Calculated properties

ZnNi₈Sc₃ (R3m) | r2SCAN | average Bader charge of Sc: 1.54 e | average Bader charge of Ni: -0.59 e | average Bader charge of Zn: 0.08 e
Sn(OH)Cl₃·3H₂O (P2₁/c) | r2SCAN+rVV10 | average Bader charge of Sn: 2.39 e | average Bader charge of O: -1.25 e | average Bader charge of H: 0.64 e | average Bader charge of Cl: -0.61 e
Mn₉Ta₂Zr (R3̄m) | r2SCAN | average Bader charge of Zr: 1.48 e | average Bader charge of Ta: 0.63 e | average Bader charge of Mn: -0.30 e
Zr6AgIn5 (Cmmm) | r2SCAN | average Bader charge of Zr: 0.91 e | average Bader charge of Ag: -1.06 e | average Bader charge of In: -0.88 e
HfCoP (Pnma) | r2SCAN | average Bader charge of Hf: 1.63 e | average Bader charge of Co: -0.26 e | average Bader charge of P: -1.38 e
CuCrO2 (R-3m) | r2SCAN+U | average Bader charge of Cu: 0.60 e | average Bader charge of Cr: 1.85 e | average Bader charge of O: -1.22 e
ZnNi₄Mn (C2/m) | r2SCAN | average Bader charge of Mn: 0.65 e | average Bader charge of Ni: -0.21 e | average Bader charge of Zn: 0.18 e
Pd12Al3Bi (P4/mmm) | r2SCAN | average Bader charge of Pd: -0.49 e | average Bader charge of Al: 1.72 e | average Bader charge of Bi: 0.71 e
Cs2HgPtCl6 (I4/mmm) | r2SCAN+rVV10 | average Bader charge of Cs: 0.89 e | average Bader charge of Hg: 0.83 e | average Bader charge of Pt: 0.66 e | average Bader charge of Cl: -0.54 e
Pt₂CeBaAs₂ (P3̄m1) | r2SCAN | average Bader charge of Ba: 1.34 e | average Bader charge of Ce: 1.72 e | average Bader charge of Pt: -0.94 e | average Bader charge of As: -0.59 e
chalcopyrite Ga₂AsP (I4̄2d) | r2SCAN | average Bader charge of Ga: 0.84 e | average Bader charge of As: -0.77 e | average Bader charge of P: -0.90 e
GaRuMnV (P4mm) | r2SCAN | average Bader charge of V: 0.90 e | average Bader charge of Mn: 0.05 e | average Bader charge of Ru: -0.96 e | average Bader charge of Ga: 0.02 e
Mn₂CaTl₃Cl₉ (P3̄m1) | r2SCAN+U+rVV10 | average Bader charge of Tl: 0.81 e | average Bader charge of Ca: 1.57 e | average Bader charge of Mn: 1.47 e | average Bader charge of Cl: -0.77 e
Al₃Ag₃Ca (P2₁/m) | r2SCAN | average Bader charge of Ca: 1.37 e | average Bader charge of Ag: -0.95 e | average Bader charge of Al: 0.49 e
CsTiSnBr6 (C2) | r2SCAN+U+rVV10 | average Bader charge of Cs: 0.87 e | average Bader charge of Ti: 1.81 e | average Bader charge of Sn: 1.20 e | average Bader charge of Br: -0.65 e
PuSO₇Te (P2₁/c) | r2SCAN+rVV10 | average Bader charge of Pu: 2.62 e | average Bader charge of Te: 2.47 e | average Bader charge of S: 4.07 e | average Bader charge of O: -1.31 e
Am₂MnCuO₆ (P2₁/c) | r2SCAN+U | average Bader charge of Cu: 1.14 e | average Bader charge of Mn: 1.93 e | average Bader charge of Am: 2.15 e | average Bader charge of O: -1.23 e
Pu₇PBr₁₂ (R3̄) | r2SCAN+U | average Bader charge of Pu: 1.53 e | average Bader charge of P: -1.92 e | average Bader charge of Br: -0.73 e
InNa₅Ge₂ (P2₁/m) | r2SCAN | average Bader charge of Na: 0.78 e | average Bader charge of In: -0.53 e | average Bader charge of Ge: -1.68 e
AgSeO₃ (P1̄) | r2SCAN+rVV10 | average Bader charge of Ag: 1.02 e | average Bader charge of Se: 2.04 e | average Bader charge of O: -1.02 e
Pd₅BaSb₃ (Cmcm) | r2SCAN | average Bader charge of Ba: 1.34 e | average Bader charge of Pd: -0.38 e | average Bader charge of Sb: 0.19 e
Tl₄AtCl₃ (Cmmm) | r2SCAN+rVV10 | average Bader charge of Tl: 0.67 e | average Bader charge of At: -0.48 e | average Bader charge of Cl: -0.74 e
SnZn₃Y₂ (Pmm2) | r2SCAN | average Bader charge of Y: 1.60 e | average Bader charge of Zn: -0.70 e | average Bader charge of Sn: -1.09 e
PdCrP (P6̄2m) | r2SCAN | average Bader charge of Cr: 1.05 e | average Bader charge of Pd: -0.33 e | average Bader charge of P: -0.72 e